First-principles data

FO3V2 (Cmcm, No. 63) by r²SCAN+U -> electron DOS effective mass 15 mₑ, conduction-band effective DOS at 300 K 1.5e+21 cm^-3, E(next same-spin CB) − E(lowest CB) 0.00 eV, hole effective mass 9.4 mₑ, mdh* 7.3 mₑ, VB effective density of states at 300 K 5e+20 cm^-3
GaMnMoO6 (P4_2nm, No. 102) by r²SCAN+U -> electron DOS effective mass 3.9 mₑ, conduction-band effective DOS at 300 K 2e+20 cm^-3, E(next same-spin CB) − E(lowest CB) 0.00 eV, ΔE from CBM to opposite-spin CBM 0.72 eV, hole effective mass 1.5 mₑ, mdh* 3.1 mₑ
W2MoSe4S2 (P3m1) by r²SCAN+rVV10 -> electron DOS effective mass 1.4 mₑ, conduction-band effective DOS at 300 K 4.3e+19 cm^-3, spacing of the two lowest CBs 1.28 eV, hole effective mass 1.2 mₑ, mdh* 1.2 mₑ, VB effective density of states at 300 K 3.2e+19 cm^-3
Na3Mg2IrO6 (C2/m) by r²SCAN -> electron DOS effective mass 6.5 mₑ, conduction-band effective DOS at 300 K 4.1e+20 cm^-3, E(next same-spin CB) − E(lowest CB) 0.15 eV, hole effective mass 3.4 mₑ, mdh* 11 mₑ, VB effective density of states at 300 K 8.7e+20 cm^-3
Cs2SrGeBr6 (Fm-3m) by r²SCAN+rVV10 -> electron DOS effective mass 1.2 mₑ, conduction-band effective DOS at 300 K 3.2e+19 cm^-3, spacing of the two lowest CBs 0.45 eV, hole effective mass 0.96 mₑ, mdh* 2.3 mₑ, VB effective density of states at 300 K 8.7e+19 cm^-3
F5H2NTe (P2_1, No. 4) by r²SCAN+rVV10 -> electron DOS effective mass 0.89 mₑ, conduction-band effective DOS at 300 K 2.1e+19 cm^-3, spacing of the two lowest CBs 0.70 eV, hole effective mass 6.7 mₑ, mdh* 5.7 mₑ, VB effective density of states at 300 K 3.5e+20 cm^-3
sodium hexachlororhodate (P-31c, No. 163) by r²SCAN -> electron DOS effective mass 8.1 mₑ, conduction-band effective DOS at 300 K 5.7e+20 cm^-3, spacing of the two lowest CBs 0.00 eV, hole effective mass 7.3 mₑ, mdh* 16 mₑ, VB effective density of states at 300 K 1.7e+21 cm^-3
K2PuF7 (C2/c) by r²SCAN -> electron DOS effective mass 18 mₑ, conduction-band effective DOS at 300 K 1.9e+21 cm^-3, E(next same-spin CB) − E(lowest CB) 0.00 eV, ΔE from CBM to opposite-spin CBM 0.85 eV, mdh* 24 mₑ, VB effective density of states at 300 K 3e+21 cm^-3